Simulation summary

Calculations on a (110) slab of Rb₂Te₅ (C2/m) (13.5 Å slab) with DFT (PBEsol) yield a surface energy of 0.15 J/m².
With PET-OMat-S (machine-learned potential), we obtain for a neutral Au antisite on the Pd site in Mn₂PdAu₃ (Cmmm) (36-atom cell, chemical potentials of the pure elements) a formation energy of 0.53 eV.
With HSE06 hybrid DFT, we obtain for a (001) slab of Pb₂CdTe₃ (Immm) (6.6 Å slab) an electron affinity of 4.13 eV.
Calculations on CoNi₂Au₆Ga₆ (R3) with DFT (PBEsol) yield a formation energy of -0.14 eV per atom.
With r2SCAN meta-GGA, we obtain for a (010) slab of SrWGaO₅ (C2/c) (9.1 Å slab) an ionization energy of 5.78 eV.
With mBEEF, we obtain for a neutral missing P atom (site 1 of 6) in ordered Ga₀.₃₇₅Al₀.₆₂₅P₀.₇₅As₀.₂₅ (Pm) (32-atom supercell) a net spin moment of the cell of 1 μB and a largest spin moment on one atom of 0.139 μB.
With vdW-DF2, we obtain for SrCa2Cu2 (Cc) a density of states within about 0.4 eV of the Fermi level of 0.673 states/eV per atom.
With DFT (PBEsol), we obtain for the (100) surface of ScB4 (P4/mbm) (13.8 Å film) a surface energy of 2.65 J/m².
Calculations on a Cd dopant on an In site in CaLaZnIn (F4̄3m) (site fraction 1/8) with DFT (PBEsol) yield a substitution energy of 0.39 eV.
With r2SCAN meta-GGA, we obtain for a (010) slab of SnBiSe₃ (P2₁/m) (4.0 Å slab) an ionization energy of 4.73 eV.
With r2SCAN meta-GGA, we obtain for BaHBrCl (Pm) a volume of 27.1 Å³ per atom.
With r²SCAN+D3(BJ), we obtain for ordered Hf₀.₅Ti₀.₅SSe (Pm) a formation energy of -1.56 eV per atom.
Calculations on a Pb dopant on an In site in InAl₅Sb₆ (P3m1) (site fraction 1/4) with HSE06 hybrid DFT yield a calculated gap between filled and empty levels of 0.000 eV.
With r²SCAN+rVV10, we obtain for Al substituting for Ga in Zr2PdNiCu2Ga2 (P-4m2) (1 in 8) a substitution energy of -0.24 eV.
With r2SCAN meta-GGA, we obtain for the (100) surface of Ni3CuAl2 (Cmmm) (3.5 Å film) a mean distance to the nearest neighbour of 2.389 Å, a distance between the film's outermost nuclei of 2.142 Å and a shortest distance between two atoms of 2.369 Å.
Calculations on a (110) slab of W₅Ag₂ (C2/m) (4.4 Å slab) with HSE06 hybrid DFT (remark: doubtful: it includes the strain energy of another functional's geometry) yield a surface energy of 2.87 J/m².
Calculations on a (001) slab of PtNiZn₃ (C2/c) (6.4 Å slab) with r2SCAN meta-GGA yield a mean distance to the nearest neighbour of 2.548 Å, a distance between the film's outermost nuclei of 4.676 Å and a shortest distance between two atoms of 2.468 Å.
With HSE12s, we obtain for the (100) surface of VCr8 (I4/mmm) (8.5 Å film) (remark: doubtful: it includes the strain energy of another functional's geometry) a surface energy of 4.03 J/m².
Calculations on Mo₄Cr₅ (I4/mmm) with r2SCAN meta-GGA yield a density of states within about 0.4 eV of the Fermi level of 0.726 states/eV per atom.
With HSEsol, we obtain for a (112̄0) slab of Sr₂ScBiO₆ (R3̄) (8.7 Å slab) an electron affinity of 4.18 eV.
Calculations on Si substituting for Al in AgAlSnSe4 (Imma) (1 in 4) with N12 yield a substitution energy of 1.50 eV.
Calculations on a neutral Te antisite on the Hg site (4-fold site) in Hg₂TeBr₃ (P2₁/c) (24-atom cell, chemical potentials of the pure elements) with PET-OMat-S+D3(BJ) (machine-learned potential) yield a formation energy of 1.16 eV.
Calculations on a Zn dopant on a B site (site 4 of 4) in B₃Si (C2/m) (site fraction 1/48) with PET-OMat-S (machine-learned potential) yield a substitution energy of 3.39 eV.
With DFT (PBEsol), we obtain for a neutral missing C atom (next to 4 Mo, 1 Ta and 1 W) in TaW₂Mo₃C₃ (Cm) (27-atom supercell) a density of states within about 0.4 eV of the Fermi level of 0.464 states/eV per atom.
With DFT-LDA, we obtain for a (100) slab of BaZn₂Sb₂ (P4/nmm) (12.6 Å slab) (remark: doubtful: it includes the strain energy of another functional's geometry) a surface energy of 0.61 J/m².
Calculations on a (100) slab of Sr₂InSn (P2₁/m) (12.5 Å slab) with DFT (PBEsol) yield a density of states within about 0.2 eV of the Fermi level of 0.702 states/eV per atom.
With DFT (PBEsol), we obtain for the (11-20) surface of Ti6GaN (R-3) (3.8 Å film) a work function of 3.68 eV.
With HISS, we obtain for Ti3Cu2Pb3 (P-62m) a density of states within about 0.4 eV of the Fermi level of 0.439 states/eV per atom.
Calculations on Ga3As2Sb (Cmc21) with PET-OMat-S (machine-learned potential) yield a volume of 25.8 Å³ per atom.
Calculations on a neutral missing Ni atom (5-fold site) in Ca₂Ni₃GaGe₄ (P4̄m2) (30-atom supercell) with r²SCAN+rVV10 yield a density of states within about 0.4 eV of the Fermi level of 0.421 states/eV per atom.
Calculations on the (110) surface of In2F3 (C2/m) (8.2 Å film) with DFT (PBEsol) yield an electron affinity of 3.82 eV.
With DFT (PBEsol), we obtain for a neutral Mg vacancy in MgGa3 (Pm-3m) (32-atom cell, Ga-rich) a formation energy of 0.10 eV.